## subsurface B interstitial in Pt(111), 2.1 B/nm², most stable site at depth ≤ 2.15 Å
RPBE on rescaled rev-vdW-DF2 geometries results
remark: the same calculation in rev-vdW-DF2 missed its lab check on pure metals
ΔE_abs for BH3(g) → B(abs) + 3/2 H2(g) (negative if exothermic): -1.91 eV
relative energy (on-surface boron taken as zero): -0.55 eV

## subsurface H interstitial in Cu(110), 1.8 H atoms/nm², lowest-energy site 2.15–4.3 Å below the surface
RPBE on rescaled rev-vdW-DF2 geometries results
remark: the same calculation in rev-vdW-DF2 missed its lab check on pure metals
H solution energy relative to half a gas-phase H2 molecule (negative if exothermic): 0.61 eV
relative energy (on-surface hydrogen taken as zero): 0.56 eV

## subsurface H interstitial in Pd(100), 1.6 H/nm², most stable site at depth ≤ 2.15 Å
r2SCAN+rVV10 on rescaled rev-vdW-DF2 geometries results
remark: the same calculation in rev-vdW-DF2 missed its lab check on pure metals
H solution energy relative to half a gas-phase H2 molecule (negative if exothermic): -0.21 eV
relative energy (on-surface hydrogen taken as zero): 0.37 eV

## subsurface interstitial C under the Si-terminated NiSi2(111) surface, 2.0 C atoms/nm², most stable site up to 2.58 Å deep
r2SCAN+rVV10 on rescaled rev-vdW-DF2 geometries results
remark: the same calculation in rev-vdW-DF2 missed its lab check on pure metals
C absorption energy relative to CH4(g) − 2 H2(g) (negative if exothermic): 4.24 eV
relative energy (on-surface carbon taken as zero): 0.61 eV

## subsurface H interstitial in Ir(100), 1.7 H atoms/nm², lowest-energy site 2.15–4.3 Å below the surface
rev-vdW-DF2 results
remark: this method missed its lab check on pure metals; the real surface reconstructs, unlike this one
H solution energy relative to half a gas-phase H2 molecule (negative if exothermic): 0.95 eV

## subsurface C interstitial at the Al-terminated θ-CuAl2(001) surface, 1.4 C atoms/nm², lowest-energy site 2.15–4.3 Å below the surface
RPBE on rescaled rev-vdW-DF2 geometries results
remark: the same calculation in rev-vdW-DF2 missed its lab check on pure metals
C absorption energy relative to CH4(g) − 2 H2(g) (negative if exothermic): 2.93 eV
relative energy (on-surface carbon taken as zero): 0.53 eV

## subsurface C interstitial in CoSi2(110) (Co/Si termination), 1.2 C/nm², most stable site at depth ≤ 2.15 Å
RPBE on rescaled rev-vdW-DF2 geometries results
remark: the same calculation in rev-vdW-DF2 missed its lab check on pure metals
C absorption energy relative to CH4(g) − 2 H2(g) (negative if exothermic): 3.18 eV
relative energy (on-surface carbon taken as zero): 0.54 eV

## subsurface interstitial O under the Si-terminated MnP-type RhSi(011) surface, axes b < a < c, 1.3 O atoms/nm², most stable site 2.15 to 4.3 Å deep
rev-vdW-DF2 results
remark: this method missed its lab check on pure metals; a whole plane shifted sideways, so it may depend on the slab's size
O absorption energy relative to H2O(g) − H2(g) (negative if exothermic): 2.07 eV
relative energy (on-surface oxygen taken as zero): 1.95 eV

## subsurface S interstitial in IrAl(110) (Al/Ir termination), 2.0 S atoms/nm², lowest-energy site 2.15–4.3 Å below the surface
r2SCAN+rVV10 on rescaled rev-vdW-DF2 geometries results
remark: the same calculation in rev-vdW-DF2 missed its lab check on pure metals; a whole plane shifted sideways, so it may depend on the slab's size
S absorption energy relative to H2S(g) − H2(g) (negative if exothermic): 5.96 eV
relative energy (on-surface sulfur taken as zero): 7.53 eV

## subsurface O interstitial in NiSi(111) (Ni/Si termination), axes b < a < c, 1.3 O atoms/nm², most stable site up to 2.15 Å deep
BEEF-vdW on rescaled rev-vdW-DF2 geometries results
remark: the same calculation in rev-vdW-DF2 missed its lab check on pure metals; a host atom moved far off its site; metastable, as a structure with a displaced host atom lies over 1 eV lower
O absorption energy relative to H2O(g) − H2(g) (negative if exothermic): 2.33 eV
relative energy (on-surface oxygen taken as zero): 3.58 eV

## subsurface H interstitial in W(110), 1.8 H atoms/nm², lowest-energy site 2.15–4.3 Å below the surface
r2SCAN+rVV10 on rescaled rev-vdW-DF2 geometries results
remark: the same calculation in rev-vdW-DF2 missed its lab check on pure metals
H solution energy relative to half a gas-phase H2 molecule (negative if exothermic): 0.92 eV
relative energy (on-surface hydrogen taken as zero): 1.76 eV

## subsurface interstitial H under the Rh(111) surface, 1.8 H atoms/nm², most stable site 2.15 to 4.3 Å deep
rev-vdW-DF2 results
remark: this method missed its lab check on pure metals
H solution energy relative to half a gas-phase H2 molecule (negative if exothermic): 0.35 eV
relative energy (on-surface hydrogen taken as zero): 0.88 eV

## subsurface B interstitial in Ru(0001), 1.7 B atoms/nm², lowest-energy site 2.15–4.3 Å below the surface
r2SCAN+rVV10 on rescaled rev-vdW-DF2 geometries results
remark: the same calculation in rev-vdW-DF2 missed its lab check on pure metals
ΔE_abs for BH3(g) → B(abs) + 3/2 H2(g) (negative if exothermic): 0.23 eV
relative energy (on-surface boron taken as zero): 1.38 eV

## subsurface S interstitial at the Si-terminated C54 TiSi2(111) surface, axes a < b < c, 1.5 S atoms/nm², most stable site up to 2.15 Å deep
RPBE on rescaled rev-vdW-DF2 geometries results
remark: the same calculation in rev-vdW-DF2 missed its lab check on pure metals; the clean surface is partly reconstructed; a host atom moved far off its site; metastable, as a structure with a displaced host atom lies lower
S absorption energy relative to H2S(g) − H2(g) (negative if exothermic): 2.34 eV
relative energy (on-surface sulfur taken as zero): 3.29 eV

## subsurface carbon occupying an interstitial position in Si-terminated TaSi2(10-12), 1.0 C atoms/nm², lowest-energy site 2.15–4.3 Å below the surface
rev-vdW-DF2 results
remark: this method missed its lab check on pure metals
C absorption energy relative to CH4(g) − 2 H2(g) (negative if exothermic): 4.06 eV
relative energy (on-surface carbon taken as zero): 2.18 eV

## subsurface nitrogen occupying an interstitial position in Al-terminated Al3Ta(110), 1.4 N atoms/nm², lowest-energy site 2.15–4.3 Å below the surface
BEEF-vdW on rescaled rev-vdW-DF2 geometries results
remark: the same calculation in rev-vdW-DF2 missed its lab check on pure metals
ΔE_abs for NH3(g) → N(abs) + 3/2 H2(g) (negative if exothermic): 1.45 eV
relative energy (on-surface nitrogen taken as zero): 1.37 eV

## subsurface fluorine occupying an interstitial position in Si-terminated Mo3Si(110), 1.5 F atoms/nm², lowest-energy site 2.15–4.3 Å below the surface
RPBE on rescaled rev-vdW-DF2 geometries results
remark: the same calculation in rev-vdW-DF2 missed its lab check on pure metals
F absorption energy relative to gas-phase HF − ½ H2 (negative = exothermic): 4.64 eV
relative energy (on-surface fluorine taken as zero): 5.61 eV

## subsurface C interstitial in Ta(110), 1.6 C atoms/nm², lowest-energy site 2.15–4.3 Å below the surface
rev-vdW-DF2 results
remark: this method missed its lab check on pure metals
C absorption energy relative to CH4(g) − 2 H2(g) (negative if exothermic): 0.04 eV
relative energy (on-surface carbon taken as zero): -0.03 eV

## subsurface interstitial P under the Al-terminated γ-TiAl(110) surface, indices of the four-atom cell, 1.5 P atoms/nm², most stable site up to 2.15 Å deep
RPBE on rescaled rev-vdW-DF2 geometries results
remark: the same calculation in rev-vdW-DF2 missed its lab check on pure metals
ΔE_abs for PH3(g) → P(abs) + 3/2 H2(g) (negative if exothermic): 0.53 eV
relative energy (on-surface phosphorus taken as zero): 1.66 eV

## subsurface B interstitial in CoSi(100) (Co/Si termination), 1.3 B/nm², most stable site at depth ≤ 2.15 Å
BEEF-vdW on rescaled rev-vdW-DF2 geometries results
remark: the same calculation in rev-vdW-DF2 missed its lab check on pure metals; the clean slab may be magnetic; a host atom moved far off its site; metastable, as a structure with a displaced host atom lies lower
ΔE_abs for BH3(g) → B(abs) + 3/2 H2(g) (negative if exothermic): 0.58 eV

## subsurface nitrogen occupying an interstitial position in Al-terminated RuAl(100), 1.4 N atoms/nm², lowest-energy site 2.15–4.3 Å below the surface
rev-vdW-DF2 results
remark: this method missed its lab check on pure metals
ΔE_abs for NH3(g) → N(abs) + 3/2 H2(g) (negative if exothermic): 1.26 eV
relative energy (on-surface nitrogen taken as zero): 1.10 eV

## subsurface interstitial H under the Mo(110) surface, 1.8 H atoms/nm², most stable site up to 2.15 Å deep
RPBE on rescaled rev-vdW-DF2 geometries results
remark: the same calculation in rev-vdW-DF2 missed its lab check on pure metals
H solution energy relative to half a gas-phase H2 molecule (negative if exothermic): 0.84 eV
relative energy (on-surface hydrogen taken as zero): 1.42 eV

## subsurface C interstitial in RhAl(110) (Al/Rh termination), 1.3 C atoms/nm², lowest-energy site 2.15–4.3 Å below the surface
BEEF-vdW on rescaled rev-vdW-DF2 geometries results
remark: the same calculation in rev-vdW-DF2 missed its lab check on pure metals
C absorption energy relative to CH4(g) − 2 H2(g) (negative if exothermic): 4.90 eV
relative energy (on-surface carbon taken as zero): 1.70 eV

## subsurface interstitial C under the Si-terminated tetragonal WSi2(112) surface, 1.2 C atoms/nm², most stable site 2.15 to 4.3 Å deep
rev-vdW-DF2 results
remark: this method missed its lab check on pure metals; a host atom moved far off its site
C absorption energy relative to CH4(g) − 2 H2(g) (negative if exothermic): 4.10 eV
relative energy (on-surface carbon taken as zero): 1.96 eV